At the rev-vdW-DF2 level, the band of the C-C stretch of CH3 bonded to C (mixed with the rock of CH3 bonded to C; the higher in wavenumber of 2 such; 2 modes per cell) at the reacting site after the step O-H* + Hf(OEt)4 → O-Hf(OEt)3* + EtOH on (101)-oriented alpha-cristobalite SiO₂ with 4.9 Q3 Si-OH surface sites per nm² (cell area 1.6 nm²) (remark: such values missed their lab check in r2SCAN+rVV10; the product may have lower forms) shows a harmonic freq. (intensity-weighted avg.) of 1061 cm⁻¹.
According to PBEsol at r2SCAN's lattice, S on N's site next to interstitial F in wurtzite GaN [P63mc] (charge 0, Cs symmetry, local vibrational mode: the 2nd highest of 7, mostly of atoms other than the defect's F) (remark: may lie within the host's longitudinal optical band) has a wave number within the harmonic approximation of 755 cm⁻¹.
At the HSE06 at r2SCAN's lattice level, a Mg-on-Si substitution neighboring a Si-on-C antisite in 4H-carborundum (4H polytype, charge -1, C3v symmetry, local vibrational mode: the highest of 4, mostly of atoms other than the defect's Mg, 2-fold degenerate) (remark: may lie within the host's longitudinal optical band) shows a wave number within the harmonic approximation of 975 cm⁻¹.
According to rev-vdW-DF2, the band of the symmetric N-C stretch of CH3 bonded to N (one mode per cell) at the reacting site after the step SiMe3(NMe2) → SiMe3* + NMe2* on InP(110) (bare) (cell area 1.5 nm²) (remark: the product may have lower forms) has a wave number (harmonic) of 935 cm⁻¹.
At the rev-vdW-DF2 level, the band of the antisymmetric C-H stretch of CH3 bonded to three Mo (one mode per cell) at the reacting site before the step Me* → CH2* + H* (earlier: Me is adsorbed alone) on bare Mo(110) (1.1 nm² cell) (remark: such values missed their lab check in r2SCAN+rVV10) shows a wave number (harmonic) of 2682 cm⁻¹.
At the rev-vdW-DF2 level, the band of the O-H stretch of OH bonded to two Zr (one mode per cell) at the reacting site after the step O-H* + MoO2Cl2 → O-MoO2Cl* + HCl on hydroxylated (001)-oriented monoclinic ZrO₂ surface with 7.5 × 10¹⁴ bridging OH/cm² (cell area 1.1 nm²) (remark: such values missed their lab check in r2SCAN+rVV10; the product may have lower forms) shows a wave number (harmonic) of 3703 cm⁻¹.
According to PBEsol, the band of the rock of CH3 bonded to Ru and Si (mixed with the rock of CH3 bonded to Si; the highest in wavenumber of 3 such; one mode per cell) at the reacting site before the step SiMe3* → SiMe2* + Me* (earlier: SiMe3(NMe2) dissociates at its bond to NMe2) on clean Ru(0001) (cell area 1.0 nm²) (remark: such values missed their lab check in r2SCAN+rVV10) has a wave number (harmonic) of 801 cm⁻¹.
At the r2SCAN+rVV10 level, the band of the Ge-H stretch of GeH2 bonded to Ge and Si (2 modes per cell) at the reacting site after the step Ge2H6(g) → Ge2H5* + H* (at two bonded surface atoms (bare Si and bare Si)) on (110)-oriented silicon with hydrogen surface termination outside the reaction site (cell area 1.3 nm²) (remark: the product may have lower forms) shows a harmonic freq. (intensity-weighted avg.) of 2117 cm⁻¹, a fundamental frequency in the Morse oscillator model of 2039 cm⁻¹ and a vibrational wavenumber in the harmonic approximation with hydrogen exchanged for deuterium of 1506 cm⁻¹.
At the HSE06 at r2SCAN's lattice level, a Si-on-In substitution neighboring a native O interstitial in cubic diindium trioxide (charge +2, C1 symmetry, local vibrational mode: the 2nd highest of 5, mainly a stretch of O-Si) (remark: its lab check passed, but had no case like this) shows a wave number within the harmonic approximation of 735 cm⁻¹.
At the RPBE at r2SCAN's lattice level, an Al monovacancy neighboring a H interstitial defect in aluminium arsenide (charge -2, C3v symmetry, local vibrational mode: the highest of 2, mainly a stretch of As-H) shows a vibrational wavenumber in the harmonic approximation using a cell with 64 sites and a single k point of 2081 cm⁻¹.
At the rev-vdW-DF2 level, the band of the scissor of CH2 bonded to C and Ir (mixed with the bend of CH bonded to two C and Ru; one mode per cell) at the reacting site after the step Ru(EtCp)2 → C14H17Ru* + H* (Ru(EtCp)2 dissociates at a C-H bond of an ethyl's CH3) on bare Ir(111) (1.0 nm² cell) (remark: such values missed their lab check in r2SCAN+rVV10; the product may have lower forms) shows a wave number (harmonic) of 1378 cm⁻¹.
At the r2SCAN+rVV10 level, the band of the antisymmetric C-H stretch of CH3 bonded to Al and Rh (2 modes per cell) at the reacting site before the step Cl* + AlMe2* → AlMe2Cl (earlier: AlMe2Cl monomer dissociates at its bond to Cl) on clean Rh(111) (cell area 1.0 nm²) (remark: such values missed their lab check in r2SCAN+rVV10) shows a harmonic freq. (intensity-weighted avg.) of 3014 cm⁻¹, a fundamental frequency in the Morse oscillator model of 2871 cm⁻¹ and a vibrational wavenumber in the harmonic approximation with hydrogen exchanged for deuterium of 2228 cm⁻¹.
According to HSE06 at r2SCAN's lattice, N on O's site next to Si on Al's site in rhombohedral LaAlO3 [R-3c] (charge +4, C1 symmetry, local vibrational mode: the highest of 5 found about its light atoms) (remark: its lab check passed, but had no case like this) has a wave number within the harmonic approximation of 1058 cm⁻¹.
At the HSE06 level, substitutional P neighboring substitutional Si in germanium (at the measured lattice, charge +1, C3v symmetry, local vibrational mode: the highest of 3, shared by the defect's Si and P) shows a vibrational wavenumber in the harmonic approximation using a cell with 64 sites and a single k point of 397 cm⁻¹.
At the r2SCAN+rVV10 level, the band of the rock of CH3 bonded to N (the 2nd highest in wavenumber of 3 such; one mode per cell) at the reacting site after the step SiMe2(NMe2)2 → SiMe2(NMe2)* + NMe2* on HfO₂(1̄11) (monoclinic, clean surface) (cell area 1.3 nm²) (remark: such values missed their lab check in r2SCAN+rVV10; the product may have lower forms) shows a wave number (harmonic) of 1177 cm⁻¹ and a vibrational wavenumber in the harmonic approximation with hydrogen exchanged for deuterium of 958 cm⁻¹.
According to PBEsol at r2SCAN's lattice, a Si-on-La substitution neighboring an O monovacancy in hexagonal lanthanum sesquioxide (charge +1, at a 4-fold site of O, C1 but nearly Cs symmetry, local vibrational mode: the highest of 3) (remark: its lab check passed, but had no case like this) has a wave number within the harmonic approximation of 660 cm⁻¹.
According to RPBE at r2SCAN's lattice, a N-on-O substitution neighboring an Y-on-Hf substitution in ordered Hf₀.₅Zr₀.₅O₂ [Pc] (polar orthorhombic phase, Hf and Zr in alternate (001) planes, charge 0, at a 3-fold site of O, C1 symmetry, local vibrational mode: the only one, an asymmetric O-N-Zr stretch) (remark: its lab check passed, but had no case like this; may lie within the host's longitudinal optical band) has a wave number within the harmonic approximation of 806 cm⁻¹.
At the r2SCAN+rVV10 level, the band of the bend of OH bonded to Hf and In (the lower in wavenumber of 2 such; one mode per cell) at the reacting site before the step O-HfCl3* + H2O → O-HfCl2(OH)* + HCl (earlier: HfCl4 binds at O-H and loses Cl as HCl) on amorphous InGaZnO₄ with 6.9 OH/nm² (cell area 1.2 nm²) (remark: such values missed their lab check in r2SCAN+rVV10; one small patch, and a learned potential made the glass; other bonds also changed, which the equation doesn't show) shows a wave number (harmonic) of 1002 cm⁻¹ and a vibrational wavenumber in the harmonic approximation with hydrogen exchanged for deuterium of 754 cm⁻¹.
According to PBEsol at r2SCAN's lattice, an Y-on-Al substitution neighboring a native O interstitial in α-aluminum(III) oxide [R3̄c] (charge 0, C1 symmetry, local vibrational mode: the 2nd highest of 2, mainly a stretch of Al-O) (remark: its lab check passed, but had no case like this; may lie within the host's longitudinal optical band) has a wave number within the harmonic approximation of 889 cm⁻¹.
According to PBEsol at r2SCAN's lattice, a Zn-on-Cu substitution neighboring a H interstitial defect in cubic red copper oxide [Pn3̄m] (charge 0, C1 but nearly Cs symmetry, local vibrational mode: the 2nd highest of 3) (remark: the structure may be metastable in r2SCAN) has a wave number within the harmonic approximation of 780 cm⁻¹.
According to r2SCAN+rVV10, the band of the C-H stretch of CH2 bonded to C and N (the higher in wavenumber of 2 such; one mode per cell) at the reacting site before the step N-Hf(NH2)(NEtMe)2* + NH3 → N-Hf(NH2)2(NEtMe)* + HNEtMe (earlier: Hf(NEtMe)4 binds at N-H and loses NEtMe as HNEtMe, then NH3 replaces the grafted group's NEtMe with NH2, releasing HNEtMe) on β-Si₃N₄(0001) with NH₂ and NH coverages of 6.0 and 6.0 nm⁻² (cell area 1.5 nm²) (remark: such values missed their lab check in r2SCAN+rVV10) has a wave number (harmonic) of 3019 cm⁻¹, a fundamental frequency in the Morse oscillator model of 2880 cm⁻¹ and a vibrational wavenumber in the harmonic approximation with hydrogen exchanged for deuterium of 2230 cm⁻¹.
At the PBEsol at r2SCAN's lattice level, a N-on-Se substitution neighboring a Zn monovacancy in zinc monoselenide (charge -2, C3v symmetry, local vibrational mode: the highest of 2, 2-fold degenerate) shows a vibrational wavenumber in the harmonic approximation using a cell with 64 sites and a single k point of 566 cm⁻¹.
At the rev-vdW-DF2 level, the band of the umbrella of CH3 bonded to Si (3 modes per cell) at the reacting site after the step SiMe3(NMe2) → SiMe3* + NMe2* on clean Ag(111) (cell area 1.2 nm²) (remark: such values missed their lab check in r2SCAN+rVV10; the product may have lower forms) shows a harmonic freq. (intensity-weighted avg.) of 1225 cm⁻¹.
According to PBEsol at r2SCAN's lattice, substitutional Sn neighboring a native C interstitial in cubic carbon [Fd3̄m] (charge -2, Cs symmetry, local vibrational mode: the highest of 6 found about its light atoms, mainly a stretch of C-C) (remark: the defect has a further local mode, which wasn't calculated) has a wave number within the harmonic approximation of 1841 cm⁻¹.